Relaxed structures from a DFT study of C on O's site next to Sc on Hf's site in HfO2 (P21/c)

They can include metastable forms and reference structures, such as a clean host or a free molecule. Learned potentials proposed many of the starting structures, and made any amorphous part.

A periodic cell (CHf47O95Sc, charge +3), relaxed in HSE06:
144
Lattice="-4.2463 10.3485 -5.2284 4.2463 10.3485 5.2284 11.134 -5.1742 -5.2284" pbc="T T T"
Hf 7.732 7.616 -9.031
O 6.374 6.464 -7.896
O 6.585 3.861 -7.758
O 6.719 9.085 -7.741
O 3.435 6.874 -7.05
O 8.484 1.858 -6.942
Hf 5.114 7.995 -6.751
Hf -0.007 7.994 -6.746
O 9.09 5.02 -6.377
Hf 7.329 0.217 -6.305
Sc 6.897 5.201 -6.321
Hf 2.22 5.388 -6.331
Hf 2.205 10.566 -6.325
Hf 7.35 10.559 -6.32
O 9.069 -0.831 -6.055
C 9.009 6.286 -6.072
O 3.96 4.313 -6.034
O 9.04 9.398 -6.002
O -1.207 9.477 -5.986
O 3.926 9.482 -6.042
O 10.932 1.304 -5.361
O 5.765 11.691 -5.363
O 10.884 -3.836 -5.342
O 5.751 1.314 -5.337
O 0.649 6.511 -5.341
O 5.745 6.518 -5.252
O 10.948 6.529 -5.293
O 0.636 11.675 -5.33
O 10.895 11.685 -5.333
O 6.189 3.81 -5.081
O 1.126 9.035 -5.119
O 6.234 9.044 -5.132
O 8.324 6.374 -4.933
O 2.963 11.245 -4.453
O 8.09 11.23 -4.458
O 8.075 0.884 -4.419
O 2.938 6.047 -4.426
O -2.195 11.242 -4.35
Hf 9.777 -0.193 -4.153
Hf 4.651 10.155 -4.156
Hf 4.619 4.958 -4.092
Hf 9.79 10.134 -4.135
Hf -0.463 10.158 -4.125
Hf 9.796 15.286 -4.146
Hf 9.932 4.946 -4.01
Hf 12.047 2.329 -3.707
Hf 6.869 2.36 -3.695
Hf 1.795 7.574 -3.729
Hf 6.825 7.639 -3.673
Hf 12.067 7.573 -3.67
Hf 1.793 12.73 -3.712
Hf 6.877 12.715 -3.722
Hf 12.016 12.736 -3.69
O 8.574 3.591 -3.503
O 8.646 -1.718 -3.418
O 3.459 3.466 -3.381
O -1.63 8.629 -3.395
O 3.502 8.642 -3.41
O 8.578 8.671 -3.384
O 3.487 13.836 -3.403
O 8.574 13.801 -3.424
O -1.671 13.751 -3.3
O 5.321 1.25 -2.721
O 10.445 1.27 -2.747
O 5.315 6.438 -2.691
O 10.478 6.415 -2.71
O 0.188 6.462 -2.726
O 0.205 11.638 -2.702
O 5.309 11.586 -2.731
O 10.472 11.574 -2.715
O 5.344 16.784 -2.724
O 5.814 -1.259 -2.506
O 0.683 3.942 -2.515
O 5.787 3.911 -2.49
O 10.946 3.915 -2.506
O 0.698 9.107 -2.508
O 5.818 9.058 -2.51
O 10.916 9.067 -2.496
O 0.724 14.311 -2.51
O 5.812 14.26 -2.509
O 7.737 6.719 -2.024
O 2.505 1.694 -1.804
O 7.653 1.726 -1.844
O 12.779 1.683 -1.843
O 2.508 6.874 -1.822
O 12.775 6.9 -1.801
O 7.621 12.006 -1.845
O 2.523 12.063 -1.817
O 2.536 17.238 -1.821
Hf -0.813 7.873 -1.622
Hf -0.891 2.808 -1.546
Hf 4.225 2.78 -1.514
Hf 9.353 2.796 -1.523
Hf 4.214 7.952 -1.508
Hf 9.348 7.97 -1.533
Hf 9.287 13.081 -1.541
Hf -0.744 13.244 -1.492
Hf 4.248 13.157 -1.529
Hf 1.33 0.204 -1.071
Hf 1.365 5.367 -1.093
Hf 6.461 5.374 -1.094
Hf 6.435 10.546 -1.068
Hf 1.372 10.578 -1.103
Hf 1.368 15.783 -1.066
Hf 11.61 5.398 -1.043
O 8.167 4.268 -0.792
O 13.306 4.285 -0.778
O 8.122 9.389 -0.765
O 3.025 9.451 -0.788
O 3.056 14.652 -0.787
O 3.028 4.244 -0.739
O 4.872 6.477 -0.096
O 10.032 6.514 -0.109
O 4.873 11.665 -0.11
O 0.229 3.838 0.084
O 5.366 3.84 0.119
O 10.486 3.85 0.098
O 0.063 9.003 0.07
O 5.343 9.002 0.112
O 10.495 9.031 0.107
O 0.272 14.221 0.121
O 5.379 14.182 0.099
O 0.242 19.368 0.127
O 7.242 6.116 0.733
O 2.082 6.015 0.809
O 12.355 6.06 0.811
O 2.054 11.197 0.814
O 7.21 11.239 0.775
O 2.085 16.411 0.837
Hf 3.805 4.95 1.103
Hf 8.922 4.97 1.081
Hf 3.786 10.132 1.101
Hf 8.909 10.119 1.088
Hf 3.814 15.308 1.062
Hf 6.023 7.551 1.531
Hf 11.148 7.558 1.532
Hf 6.009 12.707 1.53
O 2.583 8.634 1.813
O 2.631 13.809 1.805
O 7.714 8.67 1.856
O 4.452 6.44 2.509
O 4.437 11.61 2.506
O 4.909 9.099 2.737
Hf 3.357 7.966 3.698

A periodic cell (CHf47O95Sc, charge +3), relaxed in HSE06:
144
Lattice="-4.2463 10.3485 -5.2284 4.2463 10.3485 5.2284 11.134 -5.1742 -5.2284" pbc="T T T"
Hf 7.723 7.607 -9.04
O 6.389 6.456 -7.907
O 6.615 3.871 -7.755
O 6.725 9.077 -7.741
O 3.442 6.864 -7.049
O 8.484 1.854 -6.942
Hf 5.069 2.758 -6.763
Hf -0.006 7.988 -6.748
Hf 5.13 7.975 -6.749
Hf 7.332 0.225 -6.298
Sc 7.057 5.23 -6.323
Hf 2.225 5.384 -6.324
Hf 2.21 10.552 -6.321
Hf 7.345 10.558 -6.32
O 9.165 4.812 -6.238
O 9.066 -0.833 -6.05
O 3.947 4.296 -6.023
C 9.258 6.194 -5.966
O 9.033 9.398 -6.013
O -1.207 9.48 -6
O 3.936 9.465 -6.036
O 10.916 1.317 -5.353
O 10.635 6.416 -5.429
O 10.891 -3.837 -5.346
O 5.749 1.318 -5.334
O 0.646 6.504 -5.334
O 5.797 6.504 -5.275
O 0.64 11.673 -5.34
O 5.772 11.677 -5.344
O 10.902 11.661 -5.344
O 6.228 3.823 -5.101
O 1.121 9.024 -5.118
O 6.249 9.031 -5.129
O 8.398 6.281 -4.826
O 8.101 11.226 -4.455
O 8.069 0.875 -4.411
O 2.954 6.053 -4.43
O -2.193 11.241 -4.357
O 2.97 11.234 -4.448
Hf 4.667 10.137 -4.151
Hf 9.774 -0.194 -4.147
Hf 4.646 4.957 -4.118
Hf 9.795 10.131 -4.143
Hf -0.466 10.154 -4.14
Hf 9.809 15.284 -4.131
Hf 9.908 4.875 -3.963
Hf 12.046 2.326 -3.697
Hf 6.856 2.352 -3.692
Hf 1.79 7.563 -3.723
Hf 6.876 7.6 -3.702
Hf 1.799 12.724 -3.728
Hf 6.89 12.71 -3.704
Hf 12.022 12.733 -3.688
Hf 12.078 7.611 -3.607
O 8.579 3.521 -3.452
O 8.654 -1.728 -3.416
O 3.472 3.462 -3.395
O -1.626 8.624 -3.408
O 3.495 8.646 -3.406
O 8.596 8.67 -3.382
O 3.486 13.837 -3.4
O 8.587 13.804 -3.413
O -1.683 13.774 -3.338
O 5.313 1.243 -2.723
O 10.447 1.254 -2.73
O 5.334 6.437 -2.708
O 10.505 6.4 -2.718
O 0.18 6.479 -2.713
O 0.212 11.64 -2.726
O 5.316 11.581 -2.723
O 10.476 11.572 -2.72
O 5.345 16.782 -2.718
O 5.814 -1.266 -2.505
O 5.794 3.908 -2.501
O 10.943 3.879 -2.452
O 0.685 3.951 -2.515
O 5.834 9.048 -2.517
O 0.691 9.105 -2.509
O 10.923 9.073 -2.488
O 0.711 14.32 -2.53
O 5.81 14.257 -2.498
O 7.747 6.721 -2.004
O 2.491 1.704 -1.806
O 7.641 1.708 -1.831
O 12.793 1.673 -1.838
O 2.518 6.88 -1.826
O 12.79 6.902 -1.78
O 7.637 12.008 -1.835
O 2.514 12.062 -1.824
O 2.531 17.234 -1.82
Hf -0.846 7.934 -1.581
Hf -0.788 13.267 -1.564
Hf -0.874 2.818 -1.53
Hf 4.221 2.784 -1.523
Hf 9.344 2.772 -1.493
Hf 4.232 7.954 -1.528
Hf 9.35 7.966 -1.526
Hf 4.243 13.157 -1.527
Hf 1.328 0.201 -1.082
Hf 1.353 5.391 -1.098
Hf 6.47 5.371 -1.098
Hf 6.44 10.547 -1.075
Hf 1.374 10.553 -1.143
Hf 1.372 15.773 -1.073
Hf 11.614 5.384 -1.032
O 3.028 4.261 -0.76
O 8.169 4.263 -0.783
O 13.313 4.281 -0.77
O 8.119 9.382 -0.762
O 3.023 9.469 -0.807
O 3.052 14.644 -0.777
O 4.882 6.482 -0.112
O 10.037 6.509 -0.107
O 4.858 11.668 -0.111
O 0.228 3.846 0.083
O 5.366 3.84 0.105
O 10.486 3.844 0.124
O 0.131 8.995 0.124
O 5.315 9.013 0.115
O 10.493 9.028 0.109
O 0.259 14.135 0.103
O 5.375 14.184 0.106
O 0.246 19.357 0.12
O 7.238 6.113 0.738
O 2.089 6.033 0.795
O 12.36 6.051 0.82
O 1.924 11.219 0.762
O 7.199 11.23 0.777
O 2.075 16.392 0.838
Hf 3.812 4.97 1.072
Hf 8.925 4.968 1.089
Hf 3.757 10.146 1.09
Hf 8.907 10.117 1.088
Hf 3.82 15.325 1.073
Hf 6.021 7.557 1.525
Hf 11.156 7.553 1.535
Hf 6.012 12.712 1.524
O 2.573 8.66 1.82
O 2.628 13.82 1.829
O 7.713 8.665 1.857
O 4.453 6.451 2.494
O 4.414 11.619 2.49
O 4.902 9.112 2.723
Hf 3.36 7.965 3.697

A periodic cell (CHf47O95Sc, charge +2, net moment 1 μB), relaxed in HSE06:
144
Lattice="-4.2463 10.3485 -5.2284 4.2463 10.3485 5.2284 11.134 -5.1742 -5.2284" pbc="T T T"
Hf 7.711 7.624 -9.041
O 6.38 6.464 -7.925
O 6.639 3.901 -7.746
O 6.727 9.092 -7.735
O 8.507 1.729 -7.025
O 3.445 6.862 -7.044
Hf 5.095 2.785 -6.77
Hf -0.003 7.995 -6.759
Hf 5.145 7.962 -6.753
Hf 7.305 0.208 -6.335
Sc 7.246 5.24 -6.314
Hf 2.21 5.388 -6.318
Hf 2.213 10.562 -6.333
Hf 7.358 10.555 -6.327
O 8.52 7.061 -6.082
O 9.189 9.647 -6.143
O 9.023 -0.866 -6.04
O 3.92 4.285 -6.032
O 9.04 4.361 -5.966
O -1.205 9.475 -6
O 3.931 9.467 -6.045
O 10.883 -3.825 -5.355
O 5.752 1.315 -5.362
O 10.89 1.342 -5.343
O 0.642 6.516 -5.347
O 5.777 6.466 -5.26
O 11.007 6.524 -5.334
O 0.636 11.679 -5.339
O 5.788 11.69 -5.343
O 10.894 11.68 -5.315
O 6.225 3.828 -5.107
O 1.121 9.029 -5.114
O 6.217 9.013 -5.128
C 8.568 6.905 -4.731
O 2.955 11.238 -4.45
O 8.062 0.892 -4.445
O 2.938 6.045 -4.424
O 8.035 11.065 -4.342
O -2.209 11.234 -4.349
Hf 9.763 -0.177 -4.153
Hf 4.644 10.157 -4.163
Hf 9.852 10.194 -4.226
Hf 4.628 4.923 -4.143
Hf 9.872 4.932 -4.139
Hf -0.461 10.155 -4.129
Hf 9.823 15.306 -4.128
O 8.751 8.097 -3.991
Hf 6.884 2.381 -3.696
Hf 12.034 2.366 -3.684
Hf 12.05 7.531 -3.698
Hf 1.763 7.56 -3.703
Hf 6.64 7.551 -3.676
Hf 1.776 12.726 -3.708
Hf 6.893 12.706 -3.702
Hf 12.039 12.739 -3.682
O 8.619 13.774 -3.457
O 8.654 -1.722 -3.406
O 3.466 3.443 -3.397
O 8.564 3.577 -3.392
O 3.504 8.629 -3.405
O -1.649 8.67 -3.375
O 3.48 13.825 -3.404
O -1.67 13.707 -3.317
O 5.324 1.24 -2.742
O 10.441 1.257 -2.731
O 5.243 6.393 -2.678
O 10.479 6.389 -2.705
O 0.191 6.452 -2.727
O 0.178 11.637 -2.708
O 5.317 11.588 -2.727
O 10.466 11.594 -2.744
O 5.352 16.777 -2.725
O 10.756 9.071 -2.557
O 5.82 -1.262 -2.512
O 0.672 3.93 -2.509
O 5.784 3.906 -2.492
O 10.943 3.899 -2.498
O 0.674 9.115 -2.495
O 5.805 9.075 -2.508
O 5.81 14.249 -2.507
O 0.703 14.292 -2.513
O 7.647 6.822 -1.964
O 2.507 1.692 -1.808
O 7.653 1.711 -1.835
O 12.728 1.776 -1.758
O 2.494 6.896 -1.788
O 12.751 6.908 -1.807
O 2.522 12.06 -1.827
O 7.628 12.061 -1.82
O 2.54 17.241 -1.836
Hf -0.915 2.817 -1.554
Hf 4.214 2.79 -1.517
Hf 9.357 2.812 -1.524
Hf 9.377 7.857 -1.511
Hf -0.919 8.008 -1.513
Hf 4.194 7.967 -1.487
Hf 4.241 13.148 -1.523
Hf -0.774 13.209 -1.476
Hf 1.329 0.207 -1.072
Hf 1.317 5.401 -1.094
Hf 6.442 5.364 -1.068
Hf 11.616 5.363 -1.071
Hf 1.364 10.569 -1.09
Hf 6.464 10.557 -1.093
Hf 1.378 15.766 -1.091
O 8.184 9.413 -0.92
O 8.158 4.283 -0.773
O 13.343 4.33 -0.801
O 3.056 9.475 -0.783
O 3.063 14.655 -0.802
O 3.008 4.261 -0.749
O 4.862 6.483 -0.081
O 10.024 6.498 -0.11
O 4.893 11.67 -0.111
O 5.349 3.846 0.12
O 0.198 3.859 0.081
O 10.49 3.85 0.113
O 0.248 9.022 0.128
O 5.373 9.004 0.106
O 10.494 8.992 0.095
O 0.294 14.203 0.099
O 5.366 14.187 0.112
O 0.245 19.366 0.117
O 2.043 6.001 0.845
O 12.349 6.043 0.815
O 7.23 6.094 0.754
O 2.109 11.221 0.823
O 7.215 11.205 0.77
O 2.09 16.428 0.789
Hf 3.765 4.94 1.114
Hf 8.919 4.951 1.097
Hf 3.81 10.133 1.1
Hf 8.93 10.121 1.058
Hf 3.806 15.326 1.084
Hf 6.02 7.549 1.525
Hf 11.171 7.545 1.542
Hf 6.01 12.703 1.524
O 2.625 8.615 1.814
O 7.742 8.649 1.804
O 2.587 13.841 1.815
O 4.447 6.435 2.519
O 4.44 11.611 2.504
O 4.935 9.101 2.733
Hf 3.358 7.98 3.698

A periodic cell (CHf47O95Sc, charge +1, net moment 2 μB), relaxed in HSE06:
144
Lattice="-4.2463 10.3485 -5.2284 4.2463 10.3485 5.2284 11.134 -5.1742 -5.2284" pbc="T T T"
Hf 7.789 7.632 -8.97
O 6.316 6.428 -7.943
O 6.619 9.158 -7.782
O 6.671 3.918 -7.714
O 3.413 6.863 -7.054
O 8.502 1.76 -7.003
Hf 5.1 2.811 -6.753
Hf 5.103 7.972 -6.763
Hf -0.014 7.987 -6.748
C 8.255 7.607 -6.562
Hf 7.343 0.222 -6.29
Hf 2.205 5.382 -6.316
Hf 7.292 5.387 -6.252
Hf 2.211 10.566 -6.328
Hf 7.219 10.589 -6.35
O 9.095 4.448 -6.115
O 8.643 8.766 -6.103
O 9.057 -0.867 -6.038
O 3.921 4.281 -6.017
O -1.201 9.491 -6.009
O 3.924 9.47 -6.045
O 5.769 11.688 -5.364
O 10.889 -3.84 -5.349
O 10.889 1.328 -5.342
O 5.769 1.361 -5.334
O 0.633 6.505 -5.341
O 5.72 6.51 -5.32
O 10.954 6.498 -5.332
O 0.641 11.678 -5.346
O 10.863 11.664 -5.33
O 6.262 3.885 -5.126
O 1.12 9.021 -5.118
O 6.199 9.033 -5.112
O 8.129 11.145 -4.535
O 2.966 11.226 -4.453
O 8.062 0.865 -4.411
O 8.045 6.003 -4.362
O 2.944 6.051 -4.432
O -2.192 11.231 -4.328
Hf 9.776 -0.202 -4.161
Hf 9.818 4.991 -4.153
Hf 4.655 4.974 -4.127
Hf -0.444 10.14 -4.136
Hf 4.65 10.119 -4.132
Hf 9.819 15.308 -4.139
Hf 9.854 10.16 -4.039
Hf 6.894 2.39 -3.696
Hf 12.029 2.36 -3.712
Hf 1.762 7.548 -3.702
Hf 12.02 7.54 -3.717
Hf 6.899 7.564 -3.691
Hf 1.806 12.728 -3.728
Hf 6.922 12.699 -3.72
Hf 12.044 12.738 -3.689
O 8.639 3.454 -3.46
O 8.614 -1.733 -3.433
O 3.481 3.467 -3.403
O -1.621 8.62 -3.424
O 3.477 8.642 -3.403
O 8.619 8.665 -3.394
O -1.606 13.811 -3.382
O 3.525 13.798 -3.43
O 8.632 13.785 -3.429
O 5.328 1.258 -2.727
O 10.435 1.288 -2.729
O 0.188 6.442 -2.722
O 5.327 6.436 -2.719
O 10.448 6.44 -2.733
O 0.251 11.592 -2.743
O 5.345 11.596 -2.744
O 10.466 11.588 -2.707
O 5.327 16.771 -2.721
O 5.807 -1.262 -2.501
O 0.666 3.924 -2.511
O 5.805 3.924 -2.513
O 10.944 3.926 -2.506
O 0.681 9.092 -2.501
O 5.8 9.085 -2.492
O 10.945 9.094 -2.485
O 5.837 14.247 -2.51
O 0.78 14.297 -2.538
O 7.676 12.012 -1.867
O 12.809 1.578 -1.844
O 2.506 1.712 -1.794
O 7.639 1.733 -1.821
O 2.521 6.877 -1.828
O 7.633 6.911 -1.803
O 12.768 6.876 -1.834
O 2.533 12.056 -1.823
O 2.513 17.249 -1.8
Sc -0.608 13.103 -1.602
Hf -0.902 2.796 -1.549
Hf 4.231 2.801 -1.527
Hf 9.347 2.835 -1.549
Hf -0.893 7.994 -1.527
Hf 4.236 7.966 -1.519
Hf 9.356 7.974 -1.514
Hf 4.244 13.147 -1.532
Hf 1.326 0.215 -1.07
Hf 1.337 5.397 -1.097
Hf 6.458 5.398 -1.088
Hf 11.598 5.382 -1.084
Hf 1.359 10.552 -1.082
Hf 6.46 10.556 -1.084
Hf 1.341 15.749 -1.087
O 3.043 4.289 -0.792
O 8.186 4.326 -0.817
O 13.298 4.267 -0.787
O 3.053 9.451 -0.777
O 8.178 9.472 -0.785
O 3.047 14.644 -0.798
O 4.891 6.504 -0.107
O 10.03 6.504 -0.111
O 4.894 11.674 -0.12
O 0.238 3.847 0.097
O 5.372 3.842 0.091
O 10.497 3.834 0.107
O 0.226 9.001 0.106
O 5.372 9.015 0.126
O 10.491 9.024 0.117
O 0.132 14.245 0.088
O 5.363 14.19 0.109
O 0.244 19.36 0.125
O 12.348 6.042 0.8
O 2.083 6.054 0.777
O 7.21 6.05 0.805
O 2.1 11.226 0.805
O 7.212 11.243 0.789
O 2.057 16.391 0.816
Hf 3.801 4.951 1.085
Hf 8.932 4.96 1.085
Hf 3.798 10.125 1.101
Hf 8.917 10.137 1.092
Hf 3.79 15.31 1.085
Hf 6.025 7.544 1.534
Hf 11.146 7.54 1.525
Hf 6.018 12.721 1.53
O 2.595 8.63 1.837
O 7.73 8.651 1.831
O 2.593 13.814 1.802
O 4.447 6.432 2.508
O 4.45 11.605 2.501
O 4.915 9.094 2.749
Hf 3.348 7.957 3.704

A periodic cell (CHf47O95Sc, charge +3), relaxed in DD-r2SCAN (22% exact exchange):
144
Lattice="-4.2408 10.328 -5.2028 4.2408 10.328 5.2028 11.0645 -5.164 -5.2028" pbc="T T T"
Hf 7.667 7.602 -8.987
O 6.31 6.451 -7.854
O 6.536 3.855 -7.726
O 6.671 9.068 -7.705
O 3.38 6.883 -6.995
O 8.405 1.877 -6.888
Hf -0.026 7.975 -6.71
Hf 5.07 7.975 -6.716
O 9.041 4.995 -6.352
Hf 7.275 0.215 -6.275
Sc 6.845 5.189 -6.291
Hf 2.188 5.374 -6.298
Hf 2.175 10.542 -6.293
Hf 7.293 10.535 -6.287
C 8.952 6.261 -6.053
O 9.022 -0.807 -6.045
O 3.94 4.329 -6.023
O 8.985 9.387 -5.984
O -1.206 9.478 -5.973
O 3.904 9.482 -6.028
O 10.808 -3.827 -5.309
O 5.7 1.312 -5.306
O 10.853 1.31 -5.327
O 0.623 6.501 -5.307
O 10.87 6.518 -5.266
O 0.612 11.654 -5.299
O 5.715 11.668 -5.328
O 10.819 11.661 -5.302
O 5.695 6.505 -5.223
O 6.146 3.798 -5.057
O 1.111 9.015 -5.096
O 6.195 9.021 -5.109
O 8.265 6.346 -4.914
O 8.01 0.864 -4.38
O 2.893 6.013 -4.383
O 2.923 11.202 -4.41
O 8.024 11.188 -4.418
O -2.209 11.204 -4.312
Hf 9.719 -0.19 -4.13
Hf 4.584 4.95 -4.069
Hf -0.472 10.141 -4.103
Hf 4.62 10.135 -4.132
Hf 9.732 10.115 -4.113
Hf 9.737 15.259 -4.124
Hf 9.873 4.94 -3.99
Hf 11.974 2.329 -3.688
Hf 6.822 2.357 -3.675
Hf 1.771 7.561 -3.707
Hf 6.785 7.619 -3.659
Hf 11.996 7.561 -3.652
Hf 1.773 12.707 -3.694
Hf 6.831 12.692 -3.702
Hf 11.944 12.714 -3.671
O 8.529 3.573 -3.495
O 8.609 -1.736 -3.419
O 3.447 3.436 -3.383
O -1.622 8.594 -3.396
O 3.487 8.604 -3.41
O 8.54 8.634 -3.382
O 3.474 13.791 -3.399
O 8.536 13.753 -3.425
O -1.662 13.713 -3.297
O 5.281 1.246 -2.702
O 10.378 1.265 -2.727
O 0.17 6.449 -2.704
O 5.276 6.423 -2.673
O 10.415 6.401 -2.692
O 10.406 11.55 -2.695
O 0.192 11.612 -2.686
O 5.268 11.56 -2.71
O 5.302 16.749 -2.704
O 5.784 -1.254 -2.496
O 0.678 3.937 -2.506
O 5.756 3.905 -2.479
O 10.89 3.907 -2.495
O 5.788 9.041 -2.5
O 0.689 9.091 -2.497
O 10.862 9.052 -2.487
O 5.783 14.234 -2.499
O 0.718 14.284 -2.5
O 7.689 6.71 -2.005
O 2.471 1.712 -1.775
O 7.598 1.738 -1.818
O 12.698 1.698 -1.815
O 2.475 6.883 -1.792
O 12.692 6.909 -1.771
O 7.563 12.004 -1.815
O 2.488 12.063 -1.785
O 2.502 17.225 -1.791
Hf -0.823 7.866 -1.604
Hf -0.89 2.8 -1.536
Hf 4.199 2.771 -1.504
Hf 9.304 2.787 -1.511
Hf 4.191 7.934 -1.499
Hf 9.301 7.951 -1.524
Hf 4.223 13.129 -1.517
Hf 9.239 13.053 -1.53
Hf -0.74 13.215 -1.488
Hf 1.317 0.2 -1.066
Hf 1.349 5.358 -1.088
Hf 6.424 5.358 -1.086
Hf 6.397 10.521 -1.062
Hf 1.36 10.553 -1.096
Hf 1.356 15.748 -1.058
Hf 11.549 5.384 -1.038
O 3.024 4.259 -0.755
O 8.135 4.273 -0.797
O 13.253 4.297 -0.793
O 8.09 9.385 -0.775
O 3.025 9.456 -0.802
O 3.053 14.644 -0.797
O 4.842 6.467 -0.091
O 9.975 6.503 -0.103
O 4.841 11.645 -0.102
O 0.233 3.831 0.08
O 5.344 3.83 0.117
O 10.442 3.84 0.096
O 0.075 8.991 0.07
O 5.323 8.982 0.109
O 10.451 9.011 0.103
O 0.277 14.189 0.117
O 5.36 14.152 0.097
O 0.247 19.326 0.122
O 7.197 6.087 0.747
O 2.057 5.984 0.824
O 12.281 6.027 0.828
O 2.027 11.15 0.832
O 7.161 11.196 0.791
O 2.061 16.357 0.855
Hf 3.788 4.944 1.097
Hf 8.884 4.962 1.079
Hf 3.771 10.115 1.098
Hf 8.869 10.102 1.085
Hf 3.8 15.283 1.062
Hf 5.995 7.539 1.526
Hf 11.096 7.546 1.525
Hf 5.981 12.685 1.523
O 2.591 8.595 1.786
O 7.695 8.633 1.833
O 2.64 13.758 1.778
O 4.431 6.424 2.502
O 4.415 11.584 2.501
O 4.899 9.082 2.72
Hf 3.352 7.946 3.682

A periodic cell (CHf47O95Sc, charge +2, net moment 1 μB), relaxed in DD-r2SCAN (22% exact exchange):
144
Lattice="-4.2408 10.328 -5.2028 4.2408 10.328 5.2028 11.0645 -5.164 -5.2028" pbc="T T T"
Hf 7.65 7.605 -8.993
O 6.316 6.448 -7.883
O 6.593 3.89 -7.714
O 6.68 9.072 -7.699
O 8.432 1.741 -6.972
O 3.394 6.866 -6.991
Hf 5.056 2.774 -6.735
Hf 5.103 7.94 -6.718
Hf -0.019 7.972 -6.724
Hf 7.253 0.201 -6.304
Sc 7.197 5.229 -6.29
Hf 2.181 5.371 -6.287
Hf 2.185 10.534 -6.301
Hf 7.304 10.527 -6.295
O 8.453 7.055 -6.063
O 9.134 9.633 -6.122
O 8.979 -0.847 -6.027
O 3.901 4.294 -6.02
O 8.995 4.365 -5.952
O -1.202 9.472 -5.986
O 3.91 9.465 -6.031
O 10.811 -3.821 -5.322
O 5.706 1.311 -5.33
O 10.817 1.338 -5.311
O 0.62 6.502 -5.315
O 10.935 6.508 -5.304
O 0.614 11.655 -5.308
O 5.74 11.665 -5.31
O 10.821 11.654 -5.284
O 5.733 6.454 -5.23
O 6.19 3.816 -5.085
O 1.109 9.005 -5.093
O 6.179 8.991 -5.106
C 8.512 6.891 -4.712
O 8 0.869 -4.405
O 2.9 6.011 -4.384
O 2.915 11.193 -4.409
O 7.972 11.022 -4.304
O -2.22 11.191 -4.31
Hf 9.789 10.167 -4.199
Hf 9.708 -0.179 -4.131
Hf 4.599 4.913 -4.121
Hf 9.821 4.921 -4.121
Hf -0.467 10.134 -4.108
Hf 4.613 10.137 -4.14
Hf 9.766 15.275 -4.107
O 8.704 8.086 -3.971
Hf 6.841 2.376 -3.679
Hf 11.966 2.359 -3.665
Hf 1.745 7.544 -3.684
Hf 6.598 7.54 -3.655
Hf 11.981 7.518 -3.679
Hf 1.758 12.701 -3.689
Hf 6.851 12.681 -3.684
Hf 11.968 12.711 -3.665
O 8.584 13.723 -3.459
O 8.618 -1.742 -3.408
O 3.456 3.413 -3.397
O 8.524 3.555 -3.389
O -1.635 8.628 -3.376
O 3.494 8.588 -3.405
O 3.469 13.776 -3.403
O -1.66 13.666 -3.312
O 5.286 1.234 -2.723
O 10.378 1.249 -2.712
O 0.179 6.434 -2.708
O 5.209 6.378 -2.661
O 10.415 6.371 -2.691
O 0.168 11.608 -2.691
O 5.28 11.562 -2.708
O 10.402 11.563 -2.724
O 5.312 16.74 -2.706
O 5.792 -1.26 -2.504
O 0.671 3.92 -2.5
O 5.756 3.898 -2.483
O 10.89 3.89 -2.492
O 10.71 9.048 -2.546
O 0.673 9.095 -2.487
O 5.774 9.059 -2.496
O 5.784 14.221 -2.5
O 0.7 14.261 -2.503
O 7.601 6.816 -1.945
O 2.478 1.705 -1.781
O 7.6 1.723 -1.809
O 2.464 6.898 -1.76
O 12.668 6.914 -1.776
O 2.493 12.054 -1.798
O 7.575 12.053 -1.794
O 2.509 17.223 -1.807
O 12.65 1.785 -1.731
Hf -0.911 2.803 -1.543
Hf 4.193 2.778 -1.509
Hf 9.311 2.8 -1.514
Hf 9.33 7.839 -1.503
Hf 4.172 7.946 -1.476
Hf -0.915 7.983 -1.506
Hf 4.22 13.116 -1.514
Hf -0.772 13.175 -1.47
Hf 1.319 0.2 -1.067
Hf 6.408 5.347 -1.062
Hf 11.557 5.347 -1.066
Hf 1.308 5.383 -1.087
Hf 1.355 10.541 -1.085
Hf 6.43 10.532 -1.087
Hf 1.367 15.727 -1.084
O 8.154 9.407 -0.929
O 3.007 4.267 -0.761
O 8.131 4.289 -0.782
O 13.292 4.339 -0.817
O 3.057 9.475 -0.797
O 3.062 14.642 -0.814
O 4.834 6.469 -0.075
O 9.971 6.484 -0.104
O 4.864 11.646 -0.104
O 0.207 3.844 0.078
O 5.331 3.833 0.117
O 10.448 3.837 0.108
O 0.257 8.997 0.123
O 5.355 8.981 0.104
O 10.451 8.97 0.091
O 0.298 14.169 0.096
O 5.35 14.154 0.108
O 0.252 19.321 0.112
O 12.278 6.006 0.829
O 7.188 6.062 0.768
O 2.087 11.172 0.841
O 7.172 11.163 0.783
O 2.07 16.369 0.805
O 2.023 5.966 0.86
Hf 3.753 4.931 1.111
Hf 8.883 4.941 1.093
Hf 3.798 10.112 1.098
Hf 8.892 10.102 1.056
Hf 3.795 15.295 1.08
Hf 5.995 7.535 1.52
Hf 11.121 7.53 1.533
Hf 5.986 12.678 1.517
O 2.635 8.571 1.787
O 7.724 8.612 1.782
O 2.599 13.788 1.789
O 4.428 6.416 2.513
O 4.422 11.583 2.498
O 4.926 9.081 2.717
Hf 3.355 7.956 3.683
